Calculated properties

1. YZrZn (space group Cmcm), Hf-for-Zr substitution (Hf_{Zr}), 1 out of 12: DFT-PBEsol ΔE_sub 0.08 eV
2. Al2WO6 (space group P-31m), (11-20) surface, 7.2 Å film: DFT (r2SCAN) (remark: doubtful: the cell's symmetry or starting geometry may have kept it from a lower structure) VBM depth below vacuum 7.38 eV